Computed values

Crystal, Symmetry, System, measured, Method, Remark, Result
Cu3CoTi4, "P4mm, No. 99", -, -, HSE06, -, electronic density of states near the Fermi level (within about 0.4 eV) 0.525 states/eV per atom
NbTaO5, "Cm, No. 8", -, -, r2SCAN, doubtful: it relaxed to a cell whose proportions differ from the given one's by over 8%, incompressibility 64 GPa
Al2Pd, "Fm-3m, No. 225", "Pb atom occupying an Al lattice site, 3.12% Pb doping", -, r2SCAN, doubtful, electronic density of states near the Fermi level (within about 0.4 eV) 0.316 states/eV per atom
Al2PtIrMg4, "P-6m2, No. 187", "Pd atom occupying a Pt lattice site, 1 in every 4 substituted", -, PET-MAD-S 1.6 (machine-learned potential), -, ΔE_sub 1.0 eV
Fe5Co2Pd2Ni, P4/mmm, "Cr substituting for Fe (next to 4 Co, 4 Fe and 4 Pd), 20% Cr", -, PBEsol, -, cell length a 2.588 Å; lattice constant c 17.48 Å; average bond length at the dopant site (12 nearest neighbors) 2.554 Å; relative change in mean atomic volume -1.118 %
Al3As2Sb, "P63mc, No. 186", "(10-10) slab, 7.1 Å thin film", -, HLE16, -, VBM depth below vacuum 6.1 eV
Sb2OSTe, "C2/m, No. 12", -, -, r2SCAN+D3(BJ), -, reciprocal of the direction-averaged inverse hole effective mass 0.327 m_0; Hill shear modulus 17.13 GPa; Hill Young's modulus EH 42.27 GPa; Poisson's ratio (Voigt–Reuss–Hill average) 0.234
berndtite (stannic sulfide), "P-3m1, No. 164", -, band gap = 2.31 eV, r2SCAN50, -, computed max. energy gap near EF 4.619 eV; computed HOMO-LUMO energy gap ΔEHL 4.619 eV
D019 InTi3, "P63/mmc, No. 194", -, -, r2SCAN, -, electronic density of states near the Fermi level (within about 0.4 eV) 1.127 states/eV per atom
Co2NdB2, "I4/mmm, No. 139", -, saturation moment per atom = 0.252 μB, PBEsol, -, total magnetic moment per atom 0.6 μB per atom
SnPtGe, F-43m, "neutral Ge-on-Sn antisite, 24-atom cell", -, r2SCAN, -, electronic density of states near the Fermi level (within about 0.4 eV) 0.364 states/eV per atom
ZrScS, "P4/nmm, No. 129", "(100) slab, 5.4 Å thin film", -, AM05, doubtful: it includes the strain energy of another functional's geometry, γ_surf 1.4 J/m^2
HfTiB4, I-4m2, "(100) surface, 9.5 Å film", -, SCAN+rVV10, doubtful: it includes the strain energy of another functional's geometry, γ_surf 4.0 J/m^2
TbBa2SbO6, "Fm-3m, No. 225", "(110) slab, 6.0 Å thin film", -, HSE06, -, VBM depth below vacuum 5.8 eV
Ti2NbC3, "P-3m1, No. 164", "(10-10) slab, 13.3 Å thin film", -, r2SCAN, -, mean nearest-neighbour (NN) spacing 2.102 Å; height difference between the highest and lowest nuclei in the film 12.22 Å; shortest interatomic distance d_min 1.996 Å
Rh2LaCa, "P4/mmm, No. 123", -, -, MGGAC, -, electronic density of states near the Fermi level (within about 0.4 eV) 0.414 states/eV per atom
Pb2CdSTe2, P-3m1, "(11-20) surface, 4.3 Å film", -, LDA, -, electron affinity 4.2 eV
Sn3NiPd2La3, "P-62m, No. 189", "(10-10) slab, 19.7 Å thin film", -, HSE06, doubtful: it includes the strain energy of another functional's geometry, γ_surf 1.1 J/m^2
PdF4, Fdd2, "(100) surface, 6.9 Å film", -, HISS, -, computed energy gap 2.5 eV
CZSiS (Cu2ZnSiS4), "Pmn21, No. 31", "Fe atom occupying a Cu lattice site, 1 in every 8 substituted", -, r2SCAN+rVV10, doubtful: it includes the strain energy of another functional's geometry, ΔE_sub 0.8 eV
SnIn2SrO6, "R-3, No. 148", -, -, LDA, -, computed Eg^dir 2.343 eV
Hf5TaC4N2, P-3m1, "neutral Hf vacancy (site 3 of 3), 36-atom cell, from the pure elements", -, r2SCAN+SOC, doubtful: it includes the strain energy of another functional's geometry, formation energy E_f 5.0 eV
AlAgAuY, "F-43m, No. 216", "(110) slab, 4.8 Å thin film", -, r2SCAN, -, γ_surf 1.0 J/m^2
Zn5Au6Mg, "Immm, No. 71", "(001) slab, 6.6 Å thin film", -, r2SCAN, -, γ_surf 0.9 J/m^2